Computed values

1. rhombohedral tetraboron carbide (R3̄m): B3LYP lattice constant a 5.643 Å, cell length c 12.087 Å; vs experiment: a = 5.6, c = 12.12 Å (rhombohedral boron carbide, hexagonal axes, X-ray diffraction)